compound & symmetry & case & experimental value & theory & remark & result \\
\hline
GaAl3N4 & Pmm2 & - & - & GGA-PBEsol & - & ΔHf -1.14 eV/atom \\
Fe3Co2Mn & P4/mmm & - & - & revPBE & - & N(E) within ~0.2 eV of EF 0.726 states/eV per atom; spin polarisation in the vicinity of the Fermi level 30.41 %; maximum local spin moment 2.815 Bohr magnetons \\
NbMoN2 & P-3m1 & - & - & PW91 & - & N(E) within ~0.2 eV of EF 0.388 states/eV per atom \\
MgZn4O5 & P3m1 & P3m1 order with 10% unlike pairs & Zn0.8Mg0.2O (alloy, wurtzite, P63mc): optical gap = 3.75 eV (film, 300 K, nominal composition, Mg fraction 0.1725 by EDX, Tauc plot of absorption) & HSE06@PBE & - & theoretical energy band gap 2.74 eV \\
As2Te3 & - & two-dimensional structure, +0.8% biaxial strain in its plane & - & CHGNet 0.3.0 (machine-learned potential) & without LO-TO splitting & ω_max(Γ) 193 cm^-1 \\
ZrWO5 & I4mm & at 2.5 GPa & - & DFT-LDA & - & CBM effective mass 0.41 m0 \\
HfSi7C8 & R3m & - & - & r²SCAN & - & ΔHf -0.27 eV/atom \\
NaLiTa2O6 & R32 & +3% uniaxial strain along [1-100] & - & PET-OMat-S (machine-learned potential) & - & strain energy Es 6.745 meV atom⁻¹; uniaxial stress σ (positive in tension) 6.139 GPa \\
TmVO4 & I41/amd & -1% uniaxial strain along [110] & - & GGA-PBE & - & net spin moment 0.33 μ_B/atom \\
W3NbGe2Si6 & C2/m & - & - & GGA-PBE & - & N(E) within ~0.4 eV of EF 0.240 states/eV per atom \\
ZrTiCl8 & P2 & +1% biaxial strain in the (001) plane & - & CHGNet 0.3.0+D3(BJ) (machine-learned potential) & - & volume 25.2 Å3/atom \\
Li5AsCl2 & R-3m & at 6 GPa & - & GGA-PBEsol & - & a 4.000 angstrom; cell parameter along the c axis 26.45 angstrom; density 2.454 g cm⁻³; average distance from each atom to its closest neighbor 2.406 angstrom; average As-site bond length (8 nearest neighbors) 2.362 angstrom \\
Mo2SeTe3 & P21/m & +3.38% shear strain between [001] and [010] & - & rev-vdW-DF2 & - & N(E) within ~0.4 eV of EF 0.367 states/eV per atom; strain energy Es 1.681 meV atom⁻¹; shearing stress 0.636 GPa \\
Ni2Cu3 & C2/m & +1.5% biaxial strain in the (100) plane & - & LAK & doubtful & N(E) within ~0.2 eV of EF 0.677 states/eV per atom \\
TaSiC2 & P3m1 & - & - & GGA-PBEsol & - & volume 12.2 Å3/atom \\
MgTe & Fm-3m & - & MgTe (wurtzite, P63mc): density = 3.85 g/cm³ & GGA-PBEsol & - & density 4.897 g cm⁻³; average distance from each atom to its closest neighbor 2.953 angstrom; a 5.906 angstrom; average Mg-site bond length (4 nearest neighbors) 2.953 angstrom \\